Task: estimate the r2SCAN result for a Ga_Cd center (3-fold site) in Cd3Tl2Sb3 (space group No. 2) (1 out of 12).
Answer: lattice constant a 4.935 Å, lattice constant b 9.057 Å, lattice constant c 11.96 Å, mean distance from the doped site to its 3 nearest neighbours 2.819 Å and change in volume per atom -0.504 %

Task: estimate the r2SCAN result for Y3Ge2 (space group P4/mbm).
Answer: lattice constant a 7.587 Å, lattice constant c 4.258 Å, density 5.582 g/cm³, mean distance to the nearest neighbour 2.893 Å and shortest distance between two atoms 2.691 Å

Q: What does r2SCAN give for Au4InSn2 (space group Pbam)?
A: The lattice constant a is 7.356 Å, the lattice constant b is 10.38 Å, the lattice constant c is 4.159 Å, the density is 11.93 g/cm³, the mean distance to the nearest neighbour is 2.754 Å and the shortest distance between two atoms is 2.695 Å.

Task: estimate the PBEsol result for a Ru_Fe center (site 3 of 3) in MnFe3B4 (space group No. 25) (1 out of 12).
Answer: lattice constant a 2.882 Å, lattice constant b 2.956 Å, lattice constant c 7.472 Å, mean distance from the doped site to its 7 nearest neighbours 2.188 Å and change in volume per atom 1.793 %

Task: estimate the PBEsol result for a Sn_Hf center (site 2 of 3) in Hf3Zr2Nb2N7 (space group No. 160) (16.7% Sn substitution).
Answer: lattice constant a 3.183 Å, lattice constant c 56.51 Å, mean distance from the doped site to its 6 nearest neighbours 2.967 Å and change in volume per atom 4.882 %

Task: estimate the HSE06 result for a Br_O center (site 3 of 4) in La3AlO6 (space group No. 36) (1 out of 24).
Answer: lattice constant a 9.462 Å, lattice constant b 11.89 Å, lattice constant c 5.675 Å, mean distance from the doped site to its nearest neighbour 2.606 Å and change in volume per atom 3.123 %

Q: What does r2SCAN give for Sr2RuRhO6 (space group No. 148)?
A: The lattice constant a is 5.618 Å and the lattice constant c is 13.33 Å.

Q: What does r2SCAN give for a Sn_Ta center (11-fold site) in alpha-pentatantalum trisilicide (space group No. 140) (5% Sn substitution)?
A: The lattice constant a is 6.545 Å, the lattice constant c is 11.92 Å, the mean distance from the doped site to its 11 nearest neighbours is 2.916 Å and the change in volume per atom is 1.045 %.

Q: What does PBEsol give for a Rh_Ge center in cristobalite-like germanium diselenide (space group No. 122) (1 out of 10)?
A: The lattice constant a is 5.674 Å, the lattice constant c is 9.698 Å, the mean distance from the doped site to its 4 nearest neighbours is 2.342 Å and the change in volume per atom is -2.809 %.

Task: estimate the r2SCAN result for a Br_O center (next to 3 Ca and 3 Sr) in SrCa2O3 (space group No. 164) (1 out of 12).
Answer: lattice constant a 3.542 Å, lattice constant c 8.749 Å, mean distance from the doped site to its 6 nearest neighbours 2.743 Å and change in volume per atom 5.694 %

Task: estimate the PBEsol result for P substituting for C in ScMnFe2C (space group P4/mmm) (1 in 8).
Answer: lattice constant a 3.844 Å, lattice constant c 3.837 Å, mean distance from the doped site to its 6 nearest neighbours 2.067 Å and change in volume per atom 3.109 %

Task: estimate the r2SCAN result for a Ta_Zr center (14-fold site) in Zr3AlN (space group No. 63) (1 out of 18).
Answer: lattice constant a 3.363 Å, lattice constant b 11.53 Å, lattice constant c 8.916 Å, mean distance from the doped site to its 2 nearest neighbours 2.221 Å and change in volume per atom -1.154 %